Calculations on C6H4ClNO2 [P1, triclinic] with rVV10 yield a lowest zone-centre optic mode frequency (negative when imaginary) of 67.97 1/cm.
Calculations on Ni5RuMoTa [Pmm2, orthorhombic] with SevenNet-0 (machine-learned potential) yield a cell volume per atom of 12.6 Å3/atom.
Calculations on SnInAgTe4 [I-4, tetragonal] with DFT-PBEsol yield an E_form of -0.18 eV atom⁻¹.
With mBEEF, we obtain for Al3B5Sb5As3 [P3m1, trigonal] a density of states N(E) averaged over approximately EF ± 0.4 eV of 0.110 states/eV per atom.
With LAK, we obtain for AlGa2PSe3 [Cm, monoclinic] an average electron effective mass of 0.19 m_e.
With LC-ωPBE, we obtain for Cu2SiSe3 [Cc, monoclinic] a computed band gap of 6.21 eV.
Calculations on FeLuC2 [P4/nmm, tetragonal] with PBEsol+SOC yield a magnitude of the largest atomic orbital magnetic moment of 0.044 μB.
With rev-vdW-DF2, we obtain for Zn4Hg4S7Se [P3m1, trigonal] an E_form of -0.48 eV atom⁻¹.